Calculations on GaSb (F-43m) (in tension along [210], other stresses relaxed) with r²SCAN (remark: this method missed its lab check) yield an ideal tensile strength (first maximum of the true stress) of 10.0 GPa and an ideal strength to Young's modulus ratio of 0.129.
Calculations on the reaction Al-O + H2 → Al-H + H-O of one molecule with one Al-O bond in Al$_3$O$_3$N (amorphous) (at one 1.74 Å bond picked for a low transition state, with the attacked Al bonded to 3 O and 1 N, and the leaving O to 3 Al at angles of 117° and 126° to the bond) with rev-vdW-DF2 on r²SCAN+rVV10 geometries (remark: the same calculation in r2SCAN+rVV10 missed its lab check on reaction energies; a learned potential made the glass; other bonds change too; the search is unsure in glasses with a metal; the attacked bond doesn't fully break) yield a net reaction energy E$_{rxn}$ (reference: molecule in vacuum and empty glass matrix, negative values favorable) of 1.14 eV.